DFT results

Q: What does HSE give for a Hf atom occupying a Nb lattice site (8-fold site) in γ-Nb₅Si₃ (10% Hf)?
A: The density of states within about 0.4 eV of the Fermi level is 0.561 states/eV per atom.

Task: estimate the HSE result for a S atom occupying a P lattice site (site 2 of 2) in FLa₄P₃ (Cmmm) (1 in 12) (remark: doubtful: the cells may differ in a second way, such as a distortion that only some of them made, so their differences needn't come from the stated change).
Answer: density of states within about 0.4 eV of the Fermi level 0.352 states/eV per atom

Q: What does GAM give for a neutral vacant Si site (next to 3 Ti and 3 W) in C₄Si₂Ti₅W (P3m1) (48-atom cell)?
A: The density of states within about 0.4 eV of the Fermi level is 0.351 states/eV per atom.

Q: What does GGA-PBEsol give for a neutral Ti vacancy (next to 7 Rh and 1 Ti) in Ti4Rh3 (R-3) (28-atom cell)?
A: The density of states within about 0.4 eV of the Fermi level is 0.984 states/eV per atom.

Q: What does vdW-DF2 give for SrZnSn2 (P21/m)?
A: The density of states within about 0.4 eV of the Fermi level is 0.260 states/eV per atom.

Q: What does r²SCAN+SOC give for a Mg atom occupying a Sc lattice site (next to 2 As, 3 P and 1 Sb) in As₂P₃SbSc₆ (P1̄) (1 in 18)?
A: The density of states within about 0.4 eV of the Fermi level is 0.166 states/eV per atom.

Q: What does HSE give for a S atom occupying a Se lattice site in Ba₄BiSe₂ (I4₁/amd) (1 in 8)?
A: The density of states within about 0.4 eV of the Fermi level is 0.561 states/eV per atom.

Q: What does GGA-PBEsol give for Ni substituting for Pd in SrCa2Pd2 (P4/mbm) (1 in 12)?
A: The density of states within about 0.4 eV of the Fermi level is 0.451 states/eV per atom.

Q: What does optB88-vdW give for a neutral In antisite on the Ir site in InIr₂Ti₂ (P4/mbm) (40-atom cell)?
A: The density of states within about 0.4 eV of the Fermi level is 0.590 states/eV per atom.

Task: estimate the r²SCAN+SOC result for a Ta atom occupying a Lu lattice site in Co₂Ge₂Lu (I4/mmm) (1 in 5).
Answer: density of states within about 0.4 eV of the Fermi level 0.556 states/eV per atom

Task: estimate the mBEEF result for ordered BaPt₃Sn₀.₅Ge₀.₅ (C2/m).
Answer: density of states within about 0.4 eV of the Fermi level 0.319 states/eV per atom

Task: estimate the MS1 result for Ga₂NiPtSr (P4/nmm).
Answer: density of states within about 0.4 eV of the Fermi level 0.506 states/eV per atom

Q: What does GAM give for In on a lattice site in hcp Ag (1 in 36) (remark: doubtful)?
A: The density of states within about 0.4 eV of the Fermi level is 0.236 states/eV per atom.

Task: estimate the r²SCAN result for a neutral Ga antisite on the Ni site (next to 6 Al and 2 Ga) in Al₅GaNi₆ (Cmmm) (36-atom cell).
Answer: density of states within about 0.4 eV of the Fermi level 0.371 states/eV per atom

Task: estimate the HSE result for a neutral vacant Ta site (site 2 of 3) in N₆NbTa₄V (P6̄) (36-atom cell).
Answer: density of states within about 0.4 eV of the Fermi level 0.162 states/eV per atom

Q: What does HSE give for a Te atom occupying a W lattice site in As₂W (C2/m) (1 in 12)?
A: The density of states within about 0.4 eV of the Fermi level is 0.293 states/eV per atom.